Calculated properties

cubic ThB12 (Fm-3m), at a pressure of 2.5 GPa by r2SCAN => density of states within about 0.4 eV of the Fermi level 0.122 states/eV per atom
trigonal Cu2CoAl (P-3m1), +1.5% uniaxial deformation along [0001] by PBEsol => density of states within about 0.4 eV of the Fermi level 0.706 states/eV per atom, largest spin moment on one atom 1.717 μB
trigonal PbSi2 (P3m1), in the SnSi2 lattice by r2SCAN => density of states within about 0.4 eV of the Fermi level 0.138 states/eV per atom
orthorhombic Co3NiSi8 (Pmmm) by r2SCAN => density of states within about 0.4 eV of the Fermi level 0.245 states/eV per atom
orthorhombic NbSn2 (Fddd), -0.5% uniaxial deformation along [010] by r2SCAN => density of states within about 0.4 eV of the Fermi level 0.467 states/eV per atom
hexagonal Na5LiSe6 (P-62m), +1.6% uniaxial deformation along [001] by PBE+D3(BJ) => density of states within about 0.4 eV of the Fermi level 0.264 states/eV per atom
cubic Co2Li11 (I-43m) by PBE (remark: not the ground state) => density of states within about 0.4 eV of the Fermi level 0.711 states/eV per atom, spin polarisation near the Fermi level -52.24 %, largest spin moment on one atom 1.221 μB
Cu3Au-type MnZn3, antiferromagnetic order between adjacent (111) planes by PBE => density of states within about 0.4 eV of the Fermi level 0.695 states/eV per atom, largest spin moment on one atom 2.768 μB, energy relative to the ferromagnetic start 214.4 meV per Mn atom [observed: MnZn3 (α): ordered moment = 2.5 μB (for Mn, neutron diffraction)]
hexagonal NbPBr (P-6m2) by LAK => density of states within about 0.4 eV of the Fermi level 0.618 states/eV per atom
TaPt4S10 (C2/m), -1% biaxial strain in the (100) plane by GFN1-xTB (tight binding) => density of states within about 0.4 eV of the Fermi level 0.267 states/eV per atom
trigonal Ta4WTiC6 (P3m1) by TPSS => density of states within about 0.4 eV of the Fermi level 0.323 states/eV per atom
orthorhombic FePt2Mn (Pmmm) by LAK => density of states within about 0.4 eV of the Fermi level 0.406 states/eV per atom, largest spin moment on one atom 3.909 μB
Hf5ZrN6 (P2/m) by vdW-DF-cx => density of states within about 0.4 eV of the Fermi level 0.282 states/eV per atom
monoclinic TiReS2Se2 (Pm) by PBE+D3(BJ) => density of states within about 0.4 eV of the Fermi level 0.473 states/eV per atom
trigonal Nb2W2Se5Te3 (P3m1) by rSCAN => density of states within about 0.4 eV of the Fermi level 0.411 states/eV per atom
cubic NiMn2Se4 (Fd-3m), -1.5% uniaxial deformation along [001] by PBE (remark: doubtful) => density of states within about 0.4 eV of the Fermi level 0.561 states/eV per atom, spin polarisation near the Fermi level 19.20 %, largest spin moment on one atom 3.163 μB, energy relative to the unstrained cell 1.106 meV/atom, uniaxial stress, positive in tension -1.126 GPa
HfTiTa2Si8 (Pm), -2.4% biaxial strain in the (001) plane by revPBE => density of states within about 0.4 eV of the Fermi level 0.394 states/eV per atom
CaNi4O8 (R-3m) by PBE (remark: doubtful) => density of states within about 0.4 eV of the Fermi level 0.473 states/eV per atom, spin polarisation near the Fermi level 38.80 %
trigonal Mo3Si5C8 (P3m1), (0001) biaxial strain, ε = +1.5% by LDA => density of states within about 0.4 eV of the Fermi level 0.411 states/eV per atom, energy relative to the unstrained cell 6.108 meV/atom, mean in-plane stress, positive in tension 6.801 GPa
orthorhombic NbVO4 (Pmn21), under uniaxial strain of +2.25% in the [010] direction, other dimensions fixed by r2SCAN+rVV10 => density of states within about 0.4 eV of the Fermi level 0.356 states/eV per atom, spin polarisation near the Fermi level 80.68 %, largest spin moment on one atom 1.775 μB
cubic CuGaSi (P-43m) by r2SCAN => density of states within about 0.4 eV of the Fermi level 0.252 states/eV per atom
In4Al2N3As3 (Cm), on the lattice of In4Al2N3P3 by PBE => density of states within about 0.4 eV of the Fermi level 0.164 states/eV per atom
Ag5CuSn6 (P-3m1) by MS2 => density of states within about 0.4 eV of the Fermi level 0.341 states/eV per atom
trigonal Cu2SSe (P3m1), under uniaxial strain of -1.5% in the [11-20] direction, other dimensions fixed by rev-vdW-DF2 => density of states within about 0.4 eV of the Fermi level 0.323 states/eV per atom, energy relative to the unstrained cell 1.661 meV/atom, uniaxial stress, positive in tension -1.811 GPa
trigonal Sc3C2F (P-3m1), P-3m1 chemical order, 17% hetero-pairs by r2SCAN+rVV10 => density of states within about 0.4 eV of the Fermi level 0.476 states/eV per atom
tetragonal CsErSe4 (P4/nbm), under uniaxial strain of +1.6% in the [001] direction, other dimensions fixed by PBEsol (remark: not the ground state) => density of states within about 0.4 eV of the Fermi level 0.887 states/eV per atom, spin polarisation near the Fermi level -80.26 %, largest spin moment on one atom 2.632 μB, energy relative to the unstrained cell 1.467 meV/atom, uniaxial stress, positive in tension 0.947 GPa
trigonal Ti3Fe6Sn2C (P-3m1) by LDA => density of states within about 0.4 eV of the Fermi level 0.624 states/eV per atom
ReMoS4 (P-3m1) by LDA => density of states within about 0.4 eV of the Fermi level 0.459 states/eV per atom
trigonal Sn2Ta2TiSe10 (P3m1) by vdW-DF-cx => density of states within about 0.4 eV of the Fermi level 0.354 states/eV per atom
monoclinic Ti3TaNb2C6 (P2/m), sheared by +4.5% between the [100] and [001] axes by r2SCAN => density of states within about 0.4 eV of the Fermi level 0.285 states/eV per atom, energy relative to the unstrained cell 15.00 meV/atom, shear stress 9.883 GPa
CoCu (Fd-3m) by TPSS => density of states within about 0.4 eV of the Fermi level 0.858 states/eV per atom, spin polarisation near the Fermi level -64.49 %, largest spin moment on one atom 1.633 μB
hexagonal TiCo6Ge6 (P6/mmm), +2% (11-20) biaxial strain, out-of-plane dimension fixed by LDA => density of states within about 0.4 eV of the Fermi level 0.885 states/eV per atom